First-principles data

SevenNet-0+D3(BJ) (machine-learned potential) predicts that monoclinic ZnK₂Cl₄ (C2/m) has a bulk modulus of 22 GPa.

RPA@r2SCAN predicts that cubic Al₄LaCa (F-43m) has a formation energy of -0.4 eV/atom.

DFT (PBEsol) gives tetragonal Co₃Fe (P4/mmm) (with the lattice vectors of FeRu₃) (remark: doubtful) a magnetocrystalline anisotropy (positive for an easy axis) of -0.081 meV/atom.

r2SCAN50 predicts that tetragonal HfTl₂MgTe₄ (P4/nbm) (remark: doubtful: it includes the strain energy of another functional's geometry) has an energy relative to the I-42m order of 5.336 meV/atom.

DFT (r2SCAN) gives Fe2CoAlC (P4/mmm) (at 1.5 GPa) (remark: doubtful) an orbital moment of the most magnetic element of 0.035 μB.

PET-OMat-S (machine-learned potential) predicts that TaNb5Co4Ni2 (Imm2) has a formation energy of -0.1 eV/atom.

HSE06+D3(BJ) gives monoclinic C₆H₁₅N₃O₇ (P2₁) (P = 3 GPa) a calculated band gap of 5.8 eV.

rev-vdW-DF2 predicts that rhombohedral Tl₃AsSe₃ (R3m) (under uniaxial strain of +0.75% in the [1-100] direction) has a calculated band gap of 0.5 eV. When unstrained Tl3AsSe3 (R3m) is measured, the band gap is 1.3 eV.